[RPBE] Rh adatom on the B20 RhSi(111) slab terminated by a layer of Si atoms, unreconstructed surface, lowest-energy termination (remark: the same calculation in r2SCAN missed its lab check on pure metals' adatoms; this ideal face wouldn't be stable in equilibrium): migration activation energy = 1.80 eV
[r2SCAN-D4//ωB97X-D3(BJ)] dissociation of an isolated MnBr(CO) molecule into Mn(CO) and Br⁻ upon capture of a free electron (remark: not checked against measurements; a ligand is only loosely held, with no true bond): 0 K thermochemical threshold energy = 1.15 eV
[r2SCAN on r2SCAN+rVV10 geometries] pristine C54 TiSi2(001), Si atom (bonded to 3 Cl and Si) of intact adsorbed Si2Cl6, adsorbed at an areal density of 0.64/nm² (remark: the thin slab distorts; the surface is metastable, as it has a lower form; partly dissociated, with a bond stretched by over 18%; at best metastable, as a reacted form is lower; a bond of the surface opens): Q_Bader of Si (ground state) = 1.92 e, net Bader charge of the core-ionized silicon atom, core-hole charge included = 1.15 e, increase in the adsorbate's Bader electron population with the core hole (an overestimate of the charge transfer) = 0.93
[hybrid DFT (HSE06)] ZnO, fluorine–vacancy defect pair (F_O–V_Zn), charge +1, spin 1, about Cs symmetry, nucleus: F with 3 Zn at 2.05 to 2.06 Å, part of the defect, 3.61 Å from the atom with the most spin (remark: in a test radical the isotropic part was over 25% off the all-electron value): isotropic ¹⁹F hyperfine coupling constant = -0.79 MHz, ¹⁹F dipolar hyperfine coupling T (A∥ = A_iso + 2T) = 1.53 MHz
[ωB97M-V/C-PCM//B3LYP-D4] the aqueous oxidation of the Si-H bond of SiF3-H by peracetic acid, 3 further explicit waters, etchant at 1 mol/L, multistep oxidation (remark: this method missed its lab check; probably too high, as this functional overestimates saddles with a long O-O bond): Gibbs free energy of TS2 (H–O formation, Si–H and O–O cleavage, H transfer) relative to the separated reactants at 25 °C = 85.4 kJ/mol
[HSE06 ΔSCF on r2SCAN geometries] a-InGaZnO4 (cooling rate 270 K/ps), O atom (neighbours Ga at 1.80 Å (which has 4 O), In at 2.05 Å (5 O), In at 2.21 Å (5 O); 3.08 Å from the defect) at interstitial H (charge -1; as H on metal; nearest metals In at 1.8 Å, In at 2.8 Å, Zn at 3.1 Å, Ga at 3.1 Å and Zn at 3.3 Å) (remark: not checked against measurements; a learned potential made the glass; usually not the lowest form at this charge; without the cell's charged background, about 0.2 eV higher per unit of positive charge): core-electron binding energy shift ΔCEBE of O 1s from the O mean in the defect-free film = -0.30 eV
[ωB97M-V//r2SCAN+rVV10] clean β-Si3N4(0001) surface, etch step *NH2 + *NH → *N + NH3(g) (NH3 forming from NH2 and a neighbouring NH; once the site has reacted with 3 HCl), 1.50 nm² slab cell (remark: not checked against measurements; the initial surface may have a lower form; the surface is metastable, as it has a lower form): ΔE_r for forming the separated products = 1.77 eV, E_rxn to the adsorbed product state = -0.36 eV
[r2SCAN-D4//PBE0-D3(BJ)] the gas-phase reaction AlH2Br → AlH + HBr (remark: not checked against measurements): heat of reaction at 298 K (ΔH, negative if exothermic) = 296.1 kJ/mol
[r2SCAN+rVV10] a-SiO2 with OH:Si = 1:6 (Si36O75H6 cell), reaction Si-O + HF → Si-F + H-O of one molecule with one Si-O bond, in the reactant complex for cleavage of one typical Si–O bond (length 1.61 Å, Si–O–Si angle 156°, Si center bound to 4 O, departing O to 2 Si) (remark: the glass is a bond-switching model): leaving-group distance d(Si–O_lg) at the attacked Si = 1.64 Å, Si···F separation of the attacked centre and the guest molecule's F = 3.04 Å, r(F_mol···H_transferred) = 0.95 Å, distance between the leaving O and the transferred H = 1.68 Å
[DFT (PBEsol)] Ta2NiS5 in Cmcm, r2SCAN structure, axes a < b < c (remark: without dispersion, so weakly bound layers or chains may lie too far apart; it has a gap, or nearly one, in some functional, so may be no metal): areal ballistic conductance for transport normal to the (001) plane = 0.0297 ×10¹⁵ S/m², areal ballistic conductance for transport normal to the (100) plane = 0.0893 ×10¹⁵ S/m², areal ballistic conductance for transport normal to the (010) plane = 0.0110 ×10¹⁵ S/m², areal ballistic conductance for transport normal to the (110) plane = 0.0864 ×10¹⁵ S/m², areal ballistic conductance for transport normal to the (101) plane = 0.0875 ×10¹⁵ S/m², areal ballistic conductance for transport normal to the (011) plane = 0.0221 ×10¹⁵ S/m²
[B2GP-PLYP-D3(BJ)//ωB97X-D3(BJ)] gas-phase ion-pair formation e⁻ + CF2CFCF2 → CF2=C=CF2⁺ + F⁻ + e⁻, parent molecule: pentafluoroallyl radical (remark: not checked against measurements): 0 K thermochemical threshold energy = 9.31 eV
[transition-state theory on PBE0-D3(BJ)] gas-phase reaction Si5H12 + NH3 → Si(SiH3)3(NH2) + SiH4 (remark: not checked against measurements; the barrier from the reactants' complex may be much higher): log10 of the rate per molecule in s⁻¹ at a co-reactant partial pressure of 100 Pa and 200 °C = -13.5, log10 of the rate per molecule in s⁻¹ at a co-reactant partial pressure of 100 Pa and 300 °C = -10.5, log10 of the rate per molecule in s⁻¹ at a co-reactant partial pressure of 100 Pa and 400 °C = -8.3
[PBE0-D3(BJ)//ωB97X-D3(BJ)] vapor-phase ligand metathesis of InCl3 with SiH2Cl2 giving InHCl2 and SiHCl3 (remark: not checked against measurements): heat of reaction ΔH at 298 K = -6.9 kJ/mol
[CCSD(T)//ωB97X-D3(BJ)] gas-phase DEA reaction GeFBr2 + e⁻ → GeFBr⁻ + Br (remark: not checked against measurements): 0 K thermochemical threshold energy = 0.02 eV
[r2SCAN on PBEsol geometries] non-crystalline CoSi2, melt-and-quench method (remark: not fully relaxed; a learned potential made the glass): approximate cobalt share of the summed partial densities of states at the Fermi energy = 79 %, approximate silicon share of the summed partial densities of states at the Fermi energy = 21 %
[rev-vdW-DF2] RuO4 on the Al-terminated (100) surface of RuAl (remark: the surface itself rearranges): shortest Ru–Al bond length between adsorbate and surface = 2.31 Å, shortest Ru_ads–Ru_surf distance = 2.94 Å, shortest O–Al bond length between adsorbate and surface = 1.83 Å, d_Ru–O of the adsorbed species = 2.11 Å